| Compound | Symmetry | System | Theory | Remark | Result |
|---|---|---|---|---|---|
| Cl6 Ge1 Li2 Pb1 | #146 | Zn substitutional on Li (ZnLi) (site 1 of 2), 1 in 6 | DFT (PBEsol) | - | energy of substitution 3.6 eV |
| YNiZn3 | P21/m | (001) surface, 13.0 Å film | r²SCAN+rVV10 | - | surface formation energy 1.5 J/m^2 |
| Ir4SbAs3Te4 | P1 | - | DFT (r2SCAN) | doubtful | directionally averaged hole effective mass (harmonic mean) 0.326 m_e |
| intermetallic Cu$_5$In | #65 | - | vdW-DF-C09 | - | theoretical E$_{gap}$ 0.0 eV |
| Rh3Si | I4/mcm | (101) surface, 10.8 Å film | hybrid DFT (HSE06) | doubtful: it includes the strain energy of another functional's geometry | surface formation energy 2.1 J/m^2 |
| Ag3 P1 S4 | #31 | Ta substitutional on Ag (TaAg) (site 1 of 2), 1 in 12 | SCAN+rVV10 | doubtful: it includes the strain energy of another functional's geometry | energy of substitution 0.7 eV |
| Sn3SiO8 | P-4m2 | - | LAK | - | theoretical E$_{gap}$ 3.0 eV |
| magnesium gold fluoride (MgAuF$_5$) | #2 | - | DFT (PBEsol) | - | theoretical energy of the lowest unoccupied state relative to the highest occupied state 2.277 eV |
| As1 S1 U1 | #139 | (1 0 0) surface plane, 5.7 Å film | hybrid DFT (HSE06) | doubtful: it includes the strain energy of another functional's geometry | surface formation energy 0.9 J/m^2 |
| CaCuBi | P31m | neutral Ca vacancy, 27-atom cell, from the pure elements | PET-OMat-S (machine-learned potential) | - | E$_{form}$ 1.9 eV |
| Mo2 S3 Se5 V2 | #6 | - | DFT (LDA) | - | density of states N(E) averaged over approximately E$_F$ ± 0.4 eV 0.554 states/eV per atom |
| intermetallic TiMoCo$_6$Al$_4$ | #139 | - | DFT (PBEsol) | - | cell volume per atom 12 Å3/atom |
| intermetallic MgAg$_3$ | #194 | (0001) surface plane, 7.1 Å film | r²SCAN+SOC | doubtful: it includes the strain energy of another functional's geometry | surface formation energy 0.9 J/m^2 |
| yttrium nickel titanium germanide (Y$_2$Ni$_3$TiGe$_4$) | #115 | Mn substitutional on Ni (MnNi) (8-fold site), 1 in 12 | DFT (r2SCAN) | - | lattice parameter a 3.994 Å; unit-cell edge length c 10.41 Å; average distance from the dopant site to its 8 nearest neighbors 2.635 Å; change in average atomic volume -0.105 % |
| Al1 Ga5 P3 Sb3 | #25 | neutral Al-on-P antisite defect (AlP) (site 3 of 3), 24-atom cell | DSH | doubtful: the moment doesn't fit the electron count, so bands are partly filled on this k-mesh | theoretical maximum gap around the Fermi energy 0.490 eV; theoretical energy of the lowest unoccupied state relative to the highest occupied state 0.000 eV; M$_{tot}$ per cell 1.25 Bohr magnetons; highest spin magnetic moment among all atomic sites 0.246 Bohr magnetons |
| intermetallic HfNb$_5$Mn$_4$Ru$_2$ | #44 | middle pair | DFT (PBEsol) | - | density of states N(E) averaged over approximately E$_F$ ± 0.4 eV 0.626 states/eV per atom; pair interaction energy E$_{int}$ (negative values indicate attraction) -0.231 eV |
| CuSO4 | - | neutral O vacancy (2-fold site) in a sheet, 24-atom cell | DFT (LDA) | doubtful | ionization energy 7.2 eV |
| Cd1 S3 Te1 Zn3 | #8 | N substitutional on S (NS) (site 3 of 3), 1 in 12 | DFT (r2SCAN) | - | energy of substitution 2.9 eV |
| CuTa2O6 | Immm | Ag substituting for Cu (site 2 of 2), 1 in 4 | DFT (r2SCAN) | - | highest spin magnetic moment among all atomic sites 0.675 Bohr magnetons |
| WRu3Al2 | P4/mmm | (101) surface, 11.4 Å film | r²SCAN+SOC | - | density of states N(E) averaged over approximately E$_F$ ± 0.2 eV 0.584 states/eV per atom |
| potassium yttrium indium chloride (KYIn$_2$Cl$_6$) | #146 | Tl substitutional on In (TlIn) (site 2 of 2), 1 in 6 | hybrid DFT (HSE06) | - | energy of substitution -0.5 eV |
| CsCl-type ScAl | - | - | DFT (PBEsol) | - | K$_0$ 82 GPa |
| thallium copper bismuth chloride (TlCuBiCl$_6$) | #5 | (1 0 0) surface plane, 3.5 Å film | hybrid DFT (HSE06) | - | ionization energy 7.3 eV |
| gold indium telluride (AuInTe$_2$) | #60 | neutral In monovacancy (VIn), 32-atom cell | r²SCAN+D3(BJ) | - | avg. 1NN radial relaxation around the defect (+ outward, − inward) -0.325 Å; maximum host-atom displacement 1.179 Å |